Computed values

- Zr6SeS3 [Amm2]: r2SCAN mixing enthalpy with respect to I4/mmm Zr3Se2 and I4/mmm Zr3S2 11.35 meV/atom